With r2SCAN, we obtain for Bi2 Ce1 Cu3 (space group No. 164) a formation enthalpy of -0.14 eV atom⁻¹.
Calculations on BaCa (space group R-3m) with r2SCAN yield a formation enthalpy of 0.06 eV atom⁻¹.
With r²SCAN+D3(BJ), we obtain for Hf1 N3 Zr2 (space group No. 71) a formation enthalpy of -2.01 eV atom⁻¹.
With LDA, we obtain for Al2In2N2PAs (space group Cm) (remark: doubtful: it includes the strain energy of another functional's geometry) a formation enthalpy of -0.44 eV atom⁻¹.
With SevenNet-l3i5 (machine-learned potential), we obtain for Ca1 Se2 Zn1 (space group No. 166) a formation enthalpy of -1.17 eV atom⁻¹.
With r²SCAN+D3(BJ)-ATM, we obtain for Br2 Cl4 Ti1 Y1 (space group No. 1) a formation enthalpy of -2.20 eV atom⁻¹.
With r2SCAN, we obtain for Li3 S2 Sb1 Se2 (space group No. 42) a formation enthalpy of -0.95 eV atom⁻¹.
Calculations on Si2 Ta2 W1 (space group No. 127) with vdW-DF-C09 yield a formation enthalpy of -0.44 eV atom⁻¹.
With LAK, we obtain for Ge2 Hf1 Ta1 V2 (space group No. 99) a formation enthalpy of -0.53 eV atom⁻¹.
With HSE06, we obtain for Lu1 Sn1 Ti1 (space group No. 129) a formation enthalpy of -0.56 eV atom⁻¹.
With PBEsol, we obtain for Nb3 Sc1 Zr2 (space group No. 189) a formation enthalpy of 0.23 eV atom⁻¹.
With r2SCAN, we obtain for Ca2 O8 Sn1 Ti2 (space group No. 12) a formation enthalpy of -3.05 eV atom⁻¹.
Calculations on LaZn2Sb (space group P4/mmm) with r²SCAN+SOC yield a formation enthalpy of -0.45 eV atom⁻¹.
Calculations on S3 Sn2 Tl2 (space group No. 12) with PET-MAD-S 1.6 (machine-learned potential) yield a formation enthalpy of -0.49 eV atom⁻¹.
With r²SCAN+D3(BJ)-ATM, we obtain for Ge2 Mg1 Pt1 Sr1 (space group No. 119) a formation enthalpy of -0.72 eV atom⁻¹.
Calculations on LuYTl2Te3S (space group Pm) with WC yield a formation enthalpy of -1.17 eV atom⁻¹.
With RPA@r²SCAN, we obtain for ZnTiIrGa (space group F-43m) (remark: doubtful: it includes the strain energy of another functional's geometry) a formation enthalpy of -0.54 eV atom⁻¹.
With PET-MAD-S 1.6+D3(BJ) (machine-learned potential), we obtain for Mg1 S3 Se3 Zn5 (space group No. 156) a formation enthalpy of -1.05 eV atom⁻¹.
With r2SCAN, we obtain for Ba1 P1 Pd1 (space group No. 194) a formation enthalpy of -1.08 eV atom⁻¹.
With HSE06, we obtain for Nb1 S4 Y1 (space group No. 13) a formation enthalpy of -1.48 eV atom⁻¹.
Calculations on SnSiSe3 (space group R-3) with MACE-MPA-0 (machine-learned potential) yield a formation enthalpy of -0.24 eV atom⁻¹.
Calculations on Cd2 S1 Se1 (space group No. 115) with r2SCAN yield a formation enthalpy of -0.77 eV atom⁻¹.
Calculations on Al3 Ga1 In1 Sb5 (space group No. 44) with PBEsol yield a formation enthalpy of -0.09 eV atom⁻¹.
Calculations on Ag1 Al1 B4 (space group No. 191) with RPA@r²SCAN yield a formation enthalpy of 0.15 eV atom⁻¹.